First-principles data

At the PBE+D3 level, a neutral vacant In site in CdZnIn4O8 (space group F-43m) (28-atom cell) shows a total spin moment per cell of 3 μ_B and a maximum local spin moment of 0.406 μ_B.

According to PBE+D3, a neutral Al-on-As antisite in Al3PAs2 (space group Imm2) (30-atom cell) (remark: doubtful: the moment doesn't fit the electron count, so bands are partly filled on this k-mesh) has a total spin moment per cell of 1.535 μ_B and a maximum local spin moment of 0.527 μ_B.

At the SCAN level, Se at the Br position (13-fold site) in Pb2CO3Br2 (space group P4/mbm) (1 in 8) (remark: doubtful) shows a total spin moment per cell of 1 μ_B.

At the PBE level, Ti at the Y position in yttrium fluoride (space group Pnma) (25% Ti) shows a total spin moment per cell of 1 μ_B and a maximum local spin moment of 0.711 μ_B.

At the PBEsol level, a neutral vacant N site in w-boron nitride (space group P63mc) (36-atom cell) shows a total spin moment per cell of 0.968 μ_B and a maximum local spin moment of 0.279 μ_B.

At the PBE level, Cd at the Al position in In2GaAlN4 (space group Pm) (1 in 4) (remark: doubtful: the moment doesn't fit the electron count, so bands are partly filled on this k-mesh) shows a total spin moment per cell of 0.717 μ_B and a maximum local spin moment of 0.088 μ_B.

According to r2SCAN, a neutral vacant Ba site in tetragonal BTO (30-atom cell) (remark: doubtful) has a total spin moment per cell of 2 μ_B.

According to LDA, a neutral H interstitial in zinc-blende GaAs (space group F-43m) (32-atom cell) (remark: doubtful) has a total spin moment per cell of 0.001 μ_B and a maximum local spin moment of 0.000 μ_B.